{"compound": "InGaZnO4 with an amorphous structure", "system": "Ga atom (bonded to 4 O; 3.69 Å from the defect) at an O vacancy (charge +2; the missing O was bonded to 1 In, 1 Ga and 1 Zn; nearest metals Zn at 2.0 Å, Ga at 2.3 Å, In at 2.5 Å, Ga at 3.1 Å and Ga at 3.3 Å)", "method": "r2SCAN", "remark": "not checked against measurements; a learned potential made the glass; without the cell's charged background, about 0.2 eV higher per unit of positive charge; with the core hole its sign may differ", "initial-state chemical shift of the Ga 1s binding energy from its mean in the defect-free film [eV]": 0.42, "Ga 1s BE shift (initial state only, same atom, defective minus pristine) [eV]": 0.09}
{"compound": "germanium (100) surface in the 2×1 reconstruction with one hydrogen atom at each end of every dimer", "system": "etch step (*Ge)2(*GeH)GeH + H2O(g) → (*Ge)2(*GeH)Ge(OH) + H2(g) (H2O replacing H), supercell cross-section 1.28 nm²", "method": "HSE06-D3(BJ)//r²SCAN+rVV10 with a CCSD(T) cluster correction", "remark": "r2SCAN+rVV10 missed its lab check on barriers", "activation barrier relative to the adsorbed reactants [eV]": 2.20, "barrier height relative to the separated reactants [eV]": 1.99, "E(TS) − E(adsorbed products) [eV]": 1.97, "overall energy barrier (largest increase from any state to a subsequent one, including desorption) [eV]": 2.20}
{"compound": "gaseous GeBr2I", "system": "name: dibromoiodogermyl radical", "method": "ωB97M-V without VV10//ωB97X-D3(BJ)", "μ_tot [D]": 0.98}
{"compound": "the gas-phase dissociative electron attachment e⁻ + Ta(NEt2) → Ta⁻ + NEt2", "method": "ωB97M-V//ωB97X-D3(BJ)", "remark": "not checked against measurements; an atom's spin-orbit lowering may be too small", "thermochemical threshold at 0 K [eV]": 3.58}